Computed values

DFT (PBEsol) predicts that the Ru-Co compound Ru$_{3}$Co (space group Immm, No. 71) has a density of 11.72 g/cm³, a mean distance to the nearest neighbour of 2.430 Å, a lattice constant a of 2.699 Å, a lattice constant b of 4.267 Å, a lattice constant c of 8.913 Å and a mean distance from the Co site to its 14 nearest neighbours of 2.725 Å.
DFT (PBE) predicts that NbZn2 (space group Fd-3m) has a density of 8.211 g/cm³, a mean distance to the nearest neighbour of 2.664 Å, a lattice constant a of 7.126 Å and a mean distance from the Nb site to its 16 nearest neighbours of 2.987 Å.